We ran DFT (PBEsol) on tetragonal Ca2Pd (space group I4/mmm) and found that its C33 is 43.50 GPa, its C44 is 15.46 GPa, its Drude ħω_p (rms average over x, y and z) is 4.013 eV, its basal-plane Drude plasma energy ħω_p is 3.766 eV, its ωp ∥ c is 4.466 eV and its orientation-averaged ρλ product is 18.67 10⁻¹⁶ Ω m².

When tetragonal AlPt4Zn3 (space group I4/mmm) is calculated with DFT (PBEsol), the C33 is 265.9 GPa, the C44 is 85.19 GPa, the Poisson's ratio from the Hill-averaged bulk and shear moduli is 0.326, the longitudinal wave velocity of the polycrystalline aggregate is 4.580 km/s, the transverse elastic wave velocity in the polycrystal is 2.328 km/s and the Debye temperature ΘD from the average sound velocity is 322.2 K.

When BaLa2Cd (space group P4mm) is calculated with HSE06 hybrid DFT, the C33 is 27.36 GPa, the C44 is 17.78 GPa, the Poisson's ratio from the Hill-averaged bulk and shear moduli is 0.237, the longitudinal wave velocity of the polycrystalline aggregate is 2.607 km/s, the transverse elastic wave velocity in the polycrystal is 1.531 km/s and the Debye temperature ΘD from the average sound velocity is 148.1 K.

We ran DFT (PBEsol) on tetragonal ClFRb (space group I4/mmm) and found that its C33 is 60.59 GPa, its C44 is 4.56 GPa, its Poisson's ratio from the Hill-averaged bulk and shear moduli is 0.316, its longitudinal wave velocity of the polycrystalline aggregate is 3.260 km/s, its transverse elastic wave velocity in the polycrystal is 1.691 km/s and its Debye temperature ΘD from the average sound velocity is 194.6 K.

When tetragonal AlGa2Ir3 (space group P4/mmm) is calculated with DFT (PBEsol), the C33 is 312.7 GPa, the C44 is 87.40 GPa, the Poisson's ratio from the Hill-averaged bulk and shear moduli is 0.363, the longitudinal wave velocity of the polycrystalline aggregate is 4.776 km/s, the transverse elastic wave velocity in the polycrystal is 2.217 km/s and the Debye temperature ΘD from the average sound velocity is 311.2 K.

We ran HSE06 hybrid DFT on Ba2LaS3 (space group P-3m1) and found that its C33 is 91.56 GPa, its C44 is 43.39 GPa, its Poisson's ratio from the Hill-averaged bulk and shear moduli is 0.259, its longitudinal wave velocity of the polycrystalline aggregate is 4.573 km/s, its transverse elastic wave velocity in the polycrystal is 2.610 km/s and its Debye temperature ΘD from the average sound velocity is 278.8 K.

We ran DFT (PBEsol) on tetragonal K2Li2SSe (space group P4mm) and found that its C33 is 43.28 GPa, its C44 is 15.01 GPa, its Poisson's ratio from the Hill-averaged bulk and shear moduli is 0.243, its longitudinal wave velocity of the polycrystalline aggregate is 4.561 km/s, its transverse elastic wave velocity in the polycrystal is 2.656 km/s and its Debye temperature ΘD from the average sound velocity is 311.0 K.

We ran N12 on rhombohedral ordered W0.5Mo0.5O3 (space group R3m) and found that its C33 is 205.0 GPa, its C44 is 31.90 GPa, its Poisson's ratio from the Hill-averaged bulk and shear moduli is 0.365, its longitudinal wave velocity of the polycrystalline aggregate is 5.831 km/s, its transverse elastic wave velocity in the polycrystal is 2.690 km/s and its Debye temperature ΘD from the average sound velocity is 375.3 K.

When HfMoB4 (space group P6/mmm) is calculated with r2SCAN meta-GGA, the C33 is 474.8 GPa, the C44 is 214.1 GPa, the Poisson's ratio from the Hill-averaged bulk and shear moduli is 0.204, the longitudinal wave velocity of the polycrystalline aggregate is 7.750 km/s, the transverse elastic wave velocity in the polycrystal is 4.727 km/s and the Debye temperature ΘD from the average sound velocity is 740.0 K.

We ran DFT (PBEsol) on Mo2B (space group P-31m) and found that its C33 is 428.2 GPa, its C44 is 162.6 GPa, its highest Γ-point phonon frequency of the simulation cell is 715.7 cm-1, its Poisson's ratio from the Hill-averaged bulk and shear moduli is 0.284, its longitudinal wave velocity of the polycrystalline aggregate is 7.195 km/s and its transverse elastic wave velocity in the polycrystal is 3.948 km/s.

We ran DFT (PBEsol) on rhombohedral AsLaO3 (space group R3m) and found that its C33 is 33.65 GPa, its C44 is 12.37 GPa, its Poisson's ratio from the Hill-averaged bulk and shear moduli is 0.389, its longitudinal wave velocity of the polycrystalline aggregate is 3.955 km/s, its transverse elastic wave velocity in the polycrystal is 1.685 km/s and its Debye temperature ΘD from the average sound velocity is 209.2 K.

When tetragonal CdGe2PdY (space group I-4m2) is calculated with DFT (PBEsol), the C33 is 164.5 GPa, the C44 is 49.57 GPa, the Poisson's ratio from the Hill-averaged bulk and shear moduli is 0.312, the longitudinal wave velocity of the polycrystalline aggregate is 4.506 km/s, the transverse elastic wave velocity in the polycrystal is 2.353 km/s and the Debye temperature ΘD from the average sound velocity is 294.0 K.

When CdS (P63mc) is measured, the transverse speed of sound is 1.79 km/s and the Debye temperature is 210 K (300 K). When CdS (hexagonal, P63mc) is measured, the Poisson's ratio is 0.38 (polycrystal, 293 K). When CdS (wurtzite, P63mc) is measured, the longitudinal speed of sound is 4.24 km/s. When tetragonal CdS (space group P4_2/mnm) is calculated with DFT (PBEsol), the C33 is 97.35 GPa, the C44 is 13.31 GPa, the Poisson's ratio from the Hill-averaged bulk and shear moduli is 0.398, the longitudinal wave velocity of the polycrystalline aggregate is 3.974 km/s, the transverse elastic wave velocity in the polycrystal is 1.638 km/s and the Debye temperature ΘD from the average sound velocity is 186.0 K.

When trigonal Al2C2La (space group P-3m1) is calculated with DFT (PBEsol), the C33 is 283.7 GPa, the C44 is 136.6 GPa, the Drude ħω_p (rms average over x, y and z) is 4.493 eV, the basal-plane Drude plasma energy ħω_p is 5.409 eV, the ωp ∥ c is 1.429 eV and the orientation-averaged ρλ product is 16.79 10⁻¹⁶ Ω m².

When TaMoRh6 (space group P-6m2) is calculated with DFT (PBEsol), the C33 is 568.8 GPa, the C44 is 133.5 GPa, the Poisson's ratio from the Hill-averaged bulk and shear moduli is 0.279, the longitudinal wave velocity of the polycrystalline aggregate is 6.181 km/s, the transverse elastic wave velocity in the polycrystal is 3.420 km/s and the Debye temperature ΘD from the average sound velocity is 470.7 K.

We ran DFT (PBEsol) on rhombohedral AlGa5InP7 (space group R3m) and found that its C33 is 166.1 GPa, its C44 is 41.37 GPa, its Poisson's ratio from the Hill-averaged bulk and shear moduli is 0.257, its empirical-model Hv is 7.152 GPa, its longitudinal wave velocity of the polycrystalline aggregate is 6.003 km/s and its transverse elastic wave velocity in the polycrystal is 3.434 km/s.

When tetragonal BaCoLaS4 (space group I4mm) is calculated with DFT (PBEsol), the C33 is 88.74 GPa, the C44 is 23.48 GPa, the Poisson's ratio from the Hill-averaged bulk and shear moduli is 0.313, the longitudinal wave velocity of the polycrystalline aggregate is 4.514 km/s, the transverse elastic wave velocity in the polycrystal is 2.353 km/s and the Debye temperature ΘD from the average sound velocity is 281.4 K.

When Mg2PdH4 (space group I4/mmm) is calculated with DFT (PBEsol), the C33 is 188.6 GPa, the C44 is 41.03 GPa, the Poisson's ratio from the Hill-averaged bulk and shear moduli is 0.270, the longitudinal wave velocity of the polycrystalline aggregate is 5.642 km/s, the transverse elastic wave velocity in the polycrystal is 3.165 km/s and the Debye temperature ΘD from the average sound velocity is 505.2 K.

When Hf2Zr3In (space group P4/mmm) is calculated with DFT (PBEsol), the C33 is 142.2 GPa, the C44 is 62.35 GPa, the Drude ħω_p (rms average over x, y and z) is 4.279 eV, the basal-plane Drude plasma energy ħω_p is 4.617 eV, the ωp ∥ c is 3.508 eV and the orientation-averaged ρλ product is 10.64 10⁻¹⁶ Ω m².

We ran DFT (PBEsol) on hexagonal Ag3Pt (space group P6_3/mmc) and found that its C33 is 248.3 GPa, its C44 is 36.68 GPa, its Poisson's ratio from the Hill-averaged bulk and shear moduli is 0.364, its longitudinal wave velocity of the polycrystalline aggregate is 3.999 km/s, its transverse elastic wave velocity in the polycrystal is 1.846 km/s and its Debye temperature ΘD from the average sound velocity is 245.0 K.

We ran DFT (PBEsol) on tetragonal S2TeZn3 (space group I-4m2) and found that its C33 is 88.31 GPa, its C44 is 38.14 GPa, its Poisson's ratio from the Hill-averaged bulk and shear moduli is 0.310, its longitudinal wave velocity of the polycrystalline aggregate is 4.654 km/s, its transverse elastic wave velocity in the polycrystal is 2.444 km/s and its Debye temperature ΘD from the average sound velocity is 290.7 K.

When InPO4 (space group I-4) is calculated with DFT (PBEsol), the C33 is 24.88 GPa, the C44 is 9.44 GPa, the Poisson's ratio from the Hill-averaged bulk and shear moduli is 0.284, the longitudinal wave velocity of the polycrystalline aggregate is 2.944 km/s, the transverse elastic wave velocity in the polycrystal is 1.616 km/s and the Debye temperature ΘD from the average sound velocity is 206.9 K.

We ran DFT (PBEsol) on Pd5SbGe (space group P4/mmm) and found that its C33 is 229.8 GPa, its C44 is 53.70 GPa, its Poisson's ratio from the Hill-averaged bulk and shear moduli is 0.365, its longitudinal wave velocity of the polycrystalline aggregate is 4.712 km/s, its transverse elastic wave velocity in the polycrystal is 2.170 km/s and its Debye temperature ΘD from the average sound velocity is 289.4 K.

When Hf3C2O (space group P-3m1) is calculated with DFT (PBEsol), the C33 is 376.1 GPa, the C44 is 131.1 GPa, the Poisson's ratio from the Hill-averaged bulk and shear moduli is 0.247, the longitudinal wave velocity of the polycrystalline aggregate is 5.570 km/s, the transverse elastic wave velocity in the polycrystal is 3.227 km/s and the Debye temperature ΘD from the average sound velocity is 464.1 K.